Q: What does B3LYP-D4/C-PCM with no outer waters give for [Cu(C<sub>6</sub>H<sub>4</sub>NO<sub>2</sub>)(H<sub>2</sub>O)] dissolved in water (distorted T-shaped, singlet, ligand bound by 1 carboxyl O and 1 ring N; ligand, in any protonation state: picolinate) (remark: a structure keeps a stray imaginary mode)?
A: The O-H bond distance (most positive H) is 0.972 Å, the zero-point energy (ZPE) is 307.8 kJ/mol and the coordination number of Cu is 3.

Task: estimate the B3LYP-D4/C-PCM with no outer waters result for [Cu(C<sub>2</sub>H<sub>3</sub>O<sub>2</sub>)<sub>2</sub>(H<sub>2</sub>O)<sub>3</sub>] dissolved in water (square pyramidal, doublet, ligand bound by 2 carboxyl O; ligand, in any protonation state: acetate).
Answer: O-H bond distance (most positive H) 0.971 Å, zero-point energy (ZPE) 459.3 kJ/mol and coordination number of Cu 5

Q: What does B3LYP-D4/C-PCM with no outer waters give for [Fe(C<sub>2</sub>HO<sub>4</sub>)(H<sub>2</sub>O)<sub>5</sub>]2+ in water (octahedral, sextet, ligand bound by 1 carboxyl O, protonated at carboxyl O; ligand, in any protonation state: oxalate)?
A: The O-H bond distance (most positive H) is 0.973 Å, the zero-point energy (ZPE) is 426.1 kJ/mol and the coordination number of Fe is 6.

Task: estimate the B3LYP-D4/C-PCM with no outer waters result for aqueous [Co(C4H2O4)(H2O)5] (octahedral, quartet, ligand bound by 1 carboxyl O; ligand, in any protonation state: maleate).
Answer: O-H bond distance (most positive H) 0.971 Å, zero-point energy (ZPE) 482.4 kJ/mol and coordination number of Co 6

Q: What does B3LYP-D4/C-PCM with no outer waters give for [Hg(NO<sub>3</sub>)(H<sub>2</sub>O)<sub>5</sub>]⁺ dissolved in water (octahedral, singlet, ligand bound by 1 O; ligand, in any protonation state: nitrate)?
A: The O-H bond distance (most positive H) is 0.972 Å, the zero-point energy (ZPE) is 358.2 kJ/mol and the coordination number of Hg is 6.

Q: What does B3LYP-D4/C-PCM with no outer waters give for [NbO(O<sub>2</sub>)<sub>2</sub>(H<sub>2</sub>O)<sub>2</sub>]⁻ in aqueous solution (roughly pentagonal bipyramidal, singlet, ligand bound by 4 O; ligand, in any protonation state: peroxide)?
A: The O-H bond distance (most positive H) is 0.972 Å, the zero-point energy (ZPE) is 163.6 kJ/mol and the coordination number of Nb is 7.

Task: estimate the B3LYP-D4/C-PCM with no outer waters result for [Cu(OH)2]- (solvent: water) (singlet state, linear geometry).
Answer: O-H bond distance (most positive H) 0.969 Å, zero-point energy (ZPE) 62.4 kJ/mol, harmonic frequency of the symmetric copper–ligand stretching mode 469 cm^-1 and coordination number of Cu 2

Task: estimate the B3LYP-D4/C-PCM with no outer waters result for [ReO<sub>3</sub>(OH)(H<sub>2</sub>O)] dissolved in water (distorted trigonal bipyramidal, singlet).
Answer: O-H bond distance (most positive H) 0.975 Å, zero-point energy (ZPE) 125.7 kJ/mol and coordination number of Re 5

Task: estimate the B3LYP-D4/C-PCM with no outer waters result for [Hg(C<sub>2</sub>H<sub>3</sub>N<sub>3</sub>)(OH)(H<sub>2</sub>O)]⁺ dissolved in water (T-shaped, singlet, ligand bound by 1 ring N, protonated at ring N; ligand, in any protonation state: 1,2,4-triazole).
Answer: O-H bond distance (most positive H) 0.970 Å, zero-point energy (ZPE) 256.9 kJ/mol and coordination number of Hg 3

Task: estimate the B3LYP-D4/C-PCM with no outer waters result for aqueous [Hf(C3H4O3)(OH)2(H2O)3] (pentagonal bipyramidal, singlet, ligand bound by 1 alcohol O and 1 carboxyl O; ligand, in any protonation state: L-lactate).
Answer: O-H bond distance (most positive H) 0.971 Å, zero-point energy (ZPE) 446.5 kJ/mol and coordination number of Hf 7

Task: estimate the B3LYP-D4/C-PCM with no outer waters result for aqueous [Cu(C6H4NO2)(H2O)4]⁺ (octahedral, doublet, ligand bound by 1 carboxyl O and 1 ring N; ligand, in any protonation state: picolinate).
Answer: O-H bond distance (most positive H) 0.972 Å, zero-point energy (ZPE) 498.3 kJ/mol and coordination number of Cu 6

Q: What does B3LYP-D4/C-PCM with no outer waters give for aqueous [TiOCl3(H2O)2]⁻ (distorted octahedral, singlet)?
A: The O-H bond distance (most positive H) is 0.972 Å, the zero-point energy (ZPE) is 144.8 kJ/mol and the coordination number of Ti is 6.

Q: What does B3LYP-D4/C-PCM with no outer waters give for [Co(C<sub>6</sub>H<sub>5</sub>O<sub>7</sub>)(H<sub>2</sub>O)<sub>3</sub>] dissolved in water (octahedral, singlet, ligand bound by 1 alcohol O and 2 carboxyl O, protonated at carboxyl O; ligand, in any protonation state: citrate)?
A: The O-H bond distance (most positive H) is 0.973 Å, the zero-point energy (ZPE) is 519.6 kJ/mol and the coordination number of Co is 6.

Q: What does B3LYP-D4/C-PCM with no outer waters give for [Mn(C<sub>2</sub>H<sub>4</sub>NO<sub>2</sub>)(H<sub>2</sub>O)<sub>4</sub>]⁺ dissolved in water (octahedral, sextet, ligand bound by 1 amine N and 1 carboxyl O; ligand, in any protonation state: glycinate)?
A: The O-H bond distance (most positive H) is 0.971 Å, the zero-point energy (ZPE) is 432.9 kJ/mol and the coordination number of Mn is 6.

Q: What does B3LYP-D4/C-PCM with no outer waters give for [AuI(H<sub>2</sub>O)] dissolved in water (linearly coordinated, singlet spin state)?
A: The O-H bond distance (most positive H) is 0.974 Å, the zero-point energy (ZPE) is 66.1 kJ/mol and the coordination number of Au is 2.

Task: estimate the B3LYP-D4/C-PCM with no outer waters result for [Hf(C<sub>6</sub>H<sub>4</sub>O<sub>2</sub>)(OH)<sub>4</sub>]²⁻ dissolved in water (octahedral, singlet, ligand bound by 2 phenolic O; ligand, in any protonation state: catecholate).
Answer: O-H bond distance (most positive H) 0.967 Å, zero-point energy (ZPE) 351.4 kJ/mol and coordination number of Hf 6

Task: estimate the B3LYP-D4/C-PCM with no outer waters result for [Ni(C<sub>4</sub>H<sub>4</sub>O<sub>6</sub>)(H<sub>2</sub>O)<sub>5</sub>] dissolved in water (octahedral, triplet, ligand bound by 1 carboxyl O, protonated at alcohol O ×2; ligand, in any protonation state: L-tartrate).
Answer: O-H bond distance (most positive H) 0.971 Å, zero-point energy (ZPE) 568.7 kJ/mol and coordination number of Ni 6

Task: estimate the B3LYP-D4/C-PCM with no outer waters result for aqueous [Ru(C9H6NO)(H2O)4]²⁺ (octahedral, doublet, ligand bound by 1 phenolic O and 1 ring N; ligand, in any protonation state: 8-hydroxyquinolinate).
Answer: O-H bond distance (most positive H) 0.973 Å, zero-point energy (ZPE) 617.8 kJ/mol and coordination number of Ru 6

Q: What does B3LYP-D4/C-PCM with no outer waters give for [V(H<sub>2</sub>O)<sub>6</sub>]2+ in water (quartet state, octahedral geometry)?
A: The O-H bond distance (most positive H) is 0.971 Å, the zero-point energy (ZPE) is 384.9 kJ/mol, the harmonic frequency of the symmetric vanadium–ligand stretching mode is 336 cm^-1 and the coordination number of V is 6.

Q: What does B3LYP-D4/C-PCM with no outer waters give for aqueous [Pt(OH)2(H2O)4]²⁺ (octahedral, singlet)?
A: The O-H bond distance (most positive H) is 0.980 Å, the zero-point energy (ZPE) is 348.4 kJ/mol and the coordination number of Pt is 6.

Task: estimate the B3LYP-D4/C-PCM with no outer waters result for [MoO<sub>2</sub>(H<sub>3</sub>SiO<sub>4</sub>)<sub>2</sub>(OH)]⁻ in aqueous solution (trigonal bipyramidal, singlet, ligand bound by 2 O, protonated at O ×6; ligand, in any protonation state: silicate).
Answer: O-H bond distance (most positive H) 0.969 Å, zero-point energy (ZPE) 301.4 kJ/mol and coordination number of Mo 5

Task: estimate the B3LYP-D4/C-PCM with no outer waters result for [Ge(HO<sub>2</sub>)(OH)<sub>4</sub>]⁻ in aqueous solution (trigonal bipyramidal, singlet, ligand bound by 1 O, protonated at O; ligand, in any protonation state: peroxide).
Answer: O-H bond distance (most positive H) 0.970 Å, zero-point energy (ZPE) 186.8 kJ/mol and coordination number of Ge 5

Task: estimate the B3LYP-D4/C-PCM with no outer waters result for aqueous [Mn(C2H8N2)(H2O)4]²⁺ (octahedral, sextet, ligand bound by 2 amine N; ligand, in any protonation state: ethylenediamine).
Answer: O-H bond distance (most positive H) 0.971 Å, zero-point energy (ZPE) 550.0 kJ/mol and coordination number of Mn 6

Task: estimate the B3LYP-D4/C-PCM with no outer waters result for [TiOF(OH)<sub>3</sub>]²⁻ dissolved in water (distorted square-based pyramidal, singlet spin state).
Answer: O-H bond distance (most positive H) 0.968 Å, zero-point energy (ZPE) 109.4 kJ/mol and coordination number of Ti 5